Simulation summary

* 2H-MoS2, O_{S}-H_{i}, 2H polytype, at the measured lattice, charge +1, atom: S with 3 Mo at 2.39 to 2.41 Å, 4.2 Å from the defect: PBEsol ΔSCF on r2SCAN geometries (remark: such values missed their lab check, which had only other elements) S 2p XPS chemical shift relative to the defect-free host 0.41 eV
* monolayer MoS2 capped with amorphous Al2O3, S atom (bonded to 3 Mo at 2.38 to 2.40 Å; 3.2 Å from the defect's centre; 1.5 Å into the monolayer MoS2 from the interface) at an O dangling bond (backed by one Al) (charge -1; 1.3 Å into the amorphous Al2O3 from the interface) in a stack: HSE06 ΔSCF on HSE06+D3(BJ) geometries (remark: atoms' shifts narrowly missed their lab check; one small model of the interface) core-level S 2p binding-energy shift (relative to the mean line inside the monolayer MoS2 without the defect) -0.07 eV
* alpha-quartz O2Si (space group P3_221), C_{O}-S_{O}, charge 0, atom: S with 1 C at 1.78 Å and 2 Si at 2.16 to 2.23 Å, part of the defect: PBEsol ΔSCF on r2SCAN geometries (remark: such values missed their lab check, which had only other elements) S 2p core-level shift with respect to S_O in the 0 charge state 1.59 eV
* tungstenite (S2W) (space group P6_3/mmc), Ti_{W}, 2H polytype, at the measured lattice, charge -2, atom: S with 1 Ti at 2.40 Å and 2 W at 2.40 Å, 2.4 Å from the defect: r2SCAN ΔSCF (remark: such values missed their lab check, which had only other elements) S 2p XPS chemical shift relative to the defect-free host -1.48 eV, initial-state component of the sulfur 2p XPS chemical shift, referenced to the defect-free host -1.46 eV, final-state relaxation contribution to the S 2p BE shift from the perfect-lattice value -0.02 eV
* monoclinic HfO2 (space group P2_1/c), S_{O}-H_{i}, charge -1, on the O site with 3 Hf at 2.04 to 2.14 Å, atom: S with 5 Hf at 2.38 to 3.14 Å and 9 O at 2.62 to 3.07 Å, part of the defect: r2SCAN ΔSCF (remark: such values missed their lab check, which had only other elements) S 2p core-level shift with respect to S_O in the 0 charge state -0.20 eV, initial-state contribution to the S 2p core-level shift relative to substitutional S on the O site in charge state 0 -0.14 eV, final-state relaxation contribution to the S 2p BE shift (reference: S on the O sublattice at charge 0) -0.06 eV
* β-Ga2O3 (space group C2/m), S_{O}-H_{i}, charge +1, on the O site with 3 Ga at 1.84 to 1.94 Å, atom: S with 3 Ga at 2.19 to 2.30 Å and 1 O at 2.83 Å, part of the defect: HSE06 ΔSCF on r2SCAN geometries (remark: such values missed their lab check, which had only other elements) S 2p core-level shift with respect to S_O in the 0 charge state 0.43 eV
* diamond cubic Si (space group Fd-3m), C on Si's site next to S on Si's site, charge 0, atom: S with 3 Si at 2.30 to 2.31 Å, part of the defect: PBEsol ΔSCF on r2SCAN geometries (remark: such values missed their lab check, which had only other elements; one k-point can split like atoms by about 0.3 eV; less sure, as charge may have moved towards the hole) S 2p core-level shift with respect to S_Si in the 0 charge state 0.06 eV